Computed values

Compound & Symmetry & Theory & Result \\
\hline
ZnNi2In & P63/mmc & SevenNet-0 (machine-learned potential) & elastic constant C44 31.96 GPa; Poisson's ratio (Hill average) 0.378; longitudinal speed of sound in a polycrystal 4.393 km/s; transverse speed of sound in a polycrystal 1.949 km/s; elastic Debye temperature 268.0 K \\
MgLaPd2Si & I-4m2 & MACE-MPA-0 (machine-learned potential) & elastic constant C44 24.85 GPa; Poisson's ratio (Hill average) 0.403; longitudinal speed of sound in a polycrystal 3.998 km/s; transverse speed of sound in a polycrystal 1.614 km/s; elastic Debye temperature 200.1 K \\
LaAgCuZn3 & P-6m2 & PET-MAD-S 1.6 (machine-learned potential) & elastic constant C44 43.01 GPa; Poisson's ratio (Hill average) 0.310; longitudinal speed of sound in a polycrystal 4.136 km/s; transverse speed of sound in a polycrystal 2.170 km/s; elastic Debye temperature 276.9 K \\
GeSb2S2Te2 & R3m & rVV10 & elastic constant C44 23.33 GPa; Poisson's ratio (Hill average) 0.260 \\
tetragonal AgZnVS4 & I-4, #82 & PET-OMAD-S (machine-learned potential) & elastic constant C44 14.60 GPa; highest zone-centre vibration of the computed cell 458.1 cm⁻¹; Poisson's ratio (Hill average) 0.321; longitudinal speed of sound in a polycrystal 3.485 km/s; transverse speed of sound in a polycrystal 1.790 km/s; elastic Debye temperature 213.7 K \\
Ta2Hf3VC3 & P3m1 & PET-OMAD-S (machine-learned potential) & elastic constant C44 69.38 GPa; Poisson's ratio (Hill average) 0.272; longitudinal speed of sound in a polycrystal 4.810 km/s; transverse speed of sound in a polycrystal 2.692 km/s; elastic Debye temperature 368.0 K \\
rhombohedral Mg2Cd5Te7 & R3m, #160 & MACE-MPA-0+D3(BJ) (machine-learned potential) & elastic constant C44 9.22 GPa; Poisson's ratio (Hill average) 0.371; longitudinal speed of sound in a polycrystal 3.206 km/s; transverse speed of sound in a polycrystal 1.450 km/s; elastic Debye temperature 149.5 K \\
Sc2AlIn & Fm-3m & HISS & elastic constant C44 80.83 GPa; Poisson's ratio (Hill average) 0.309 \\
rhombohedral Sc2SiTe & R3m, #160 & PET-MAD-S 1.6 (machine-learned potential) & elastic constant C44 48.88 GPa; Poisson's ratio (Hill average) 0.246; longitudinal speed of sound in a polycrystal 5.044 km/s; transverse speed of sound in a polycrystal 2.926 km/s; elastic Debye temperature 339.2 K \\
trigonal ZnCd3STe3 & P3m1, #156 & DFT-PBEsol & elastic constant C44 12.68 GPa; Poisson's ratio (Hill average) 0.380; longitudinal speed of sound in a polycrystal 3.257 km/s; transverse speed of sound in a polycrystal 1.433 km/s; elastic Debye temperature 154.5 K \\
cubic YScIrZn & F-43m, #216 & DFT-HSE06 & elastic constant C44 33.84 GPa; Poisson's ratio (Hill average) 0.358; longitudinal speed of sound in a polycrystal 4.309 km/s; transverse speed of sound in a polycrystal 2.027 km/s; elastic Debye temperature 253.4 K \\
trigonal Ti3RuAl2N2 & P3m1, #156 & PET-MAD-S 1.6 (machine-learned potential) & elastic constant C44 120.2 GPa; Poisson's ratio (Hill average) 0.204; longitudinal speed of sound in a polycrystal 7.376 km/s; transverse speed of sound in a polycrystal 4.495 km/s; elastic Debye temperature 628.4 K \\
rhombohedral V2Ag2C & R-3m, #166 & PET-OMat-S (machine-learned potential) & elastic constant C44 38.71 GPa; Poisson's ratio (Hill average) 0.309; longitudinal speed of sound in a polycrystal 4.870 km/s; transverse speed of sound in a polycrystal 2.558 km/s; elastic Debye temperature 354.8 K \\
Hg2Be3S4Se & R3m & PET-OMat-S (machine-learned potential) & elastic constant C44 20.93 GPa; Poisson's ratio (Hill average) 0.327; longitudinal speed of sound in a polycrystal 4.183 km/s; transverse speed of sound in a polycrystal 2.120 km/s; elastic Debye temperature 263.8 K \\
tetragonal Sr2CaInO & P4/mmm, #123 & DFT-PBEsol & elastic constant C44 42.97 GPa; Drude plasma energy (mean over directions) 2.909 eV; Drude plasma energy (in the basal plane) 2.425 eV; Drude plasma energy (along c) 3.690 eV; resistivity times mean free path, ρλ (mean over directions) 26.48 10⁻¹⁶ Ω m²; resistivity times mean free path, ρλ (in the basal plane) 40.02 10⁻¹⁶ Ω m² \\
MgAs2 & I4122 & PET-OMAD-S (machine-learned potential) & elastic constant C44 20.87 GPa; highest zone-centre vibration of the computed cell 296.1 cm⁻¹; Poisson's ratio (Hill average) 0.328 \\